{"compound": "wurtzite copper(I) hydride(21-30) slab", "method": "r²SCAN+rVV10", "surface formation energy [J m-2]": 0.8}
{"compound": "WB2P4", "space_group": "P63mc", "method": "G0W0@r²SCAN (with r²SCAN's spin-orbit coupling added)", "theoretical E_g^dir (G0W0+SOC) [eV]": 1.11, "theoretical energy difference between the lowest direct and fundamental quasiparticle gaps (G₀W₀ including spin–orbit coupling) [eV]": 0.29}
{"compound": "Ra3CoScO6 (radium cobalt scandium oxide)", "space_group": "#63", "method": "DFT (r2SCAN)", "cell volume per atom [Å^3/atom]": 17}
{"compound": "Rb2Zn3O4 (rubidium zinc oxide)", "space_group": "#15", "method": "DFT (r2SCAN)", "magnetization M [Bohr magnetons per atom]": 0.0}